Cl at the Σ11 (113)[1-10] symmetric tilt grain boundary in fcc Ag, most stable interstitial site, one solute atom per 0.70 nm² by DFT-r2SCAN (remark: this method missed its lab check) -> segregation energy from a substitutional site in bulk Ag (negative if bound) 1.09 eV